Calculated properties

ωB97M-V//ωB97X-D3(BJ) predicts that the gas-phase ion-pair formation e⁻ + MnCp(CO)(PF3) → MnCp(PF3)⁻ + CO⁺ + e⁻ (remark: not checked against measurements; a ground state's spin is unsure; spin-contaminated) has a thermochemical threshold energy at 0 K of 14.39 eV.

r2SCAN-D4//ωB97X-D3(BJ) gives the gas-phase dissociative ionization e⁻ + ScCp2Br → ScCp2 + Br⁺ + 2 e⁻ (remark: not checked against measurements) a thermochemical threshold energy at 0 K of 16.25 eV.